Computed values

Crystal  Symmetry  Method  Calculated minimum vertical gap between the valence and conduction bands [eV]  Bandgap calculated with spin–orbit coupling (SOC) [eV]  Calculated smallest direct gap including spin–orbit coupling (SOC) [eV]
orthorhombic BaAg2HfS4  #23  HSE06  2.23  1.82  2.22